Calculated properties

- NiFeSeTe [P3m1], superlattice with a 3 + 3 repeat: PBE density ρ 7.686 g/cm3, avg. NN distance rNN 2.539 Å, unit-cell parameter a 3.930 Å, unit-cell edge length c 15.56 Å, average distance from Fe to its 8 nearest neighbors 2.603 Å, average distance from Ni to its 8 nearest neighbors 2.615 Å
- Ti2NiCu intermetallic [P4/nmm]: PBE density ρ 6.441 g/cm3, avg. NN distance rNN 2.561 Å, unit-cell parameter a 3.100 Å, unit-cell edge length c 11.70 Å, average distance from Ni to its 14 nearest neighbors 2.758 Å
- ordered MoS0.5Se1.5 [P3m1]: PBE+D3(BJ) density ρ 6.702 g/cm3, avg. NN distance rNN 2.485 Å, unit-cell parameter a 3.242 Å, unit-cell edge length c 12.54 Å, average distance from Mo to its 6 nearest neighbors 2.495 Å
- BaSrHf2O6 (barium strontium hafnium oxide) [P4/mmm]: PBE density ρ 7.764 g/cm3, avg. NN distance rNN 2.248 Å, unit-cell parameter a 4.170 Å, unit-cell edge length c 8.339 Å, average distance from Hf to its 6 nearest neighbors 2.085 Å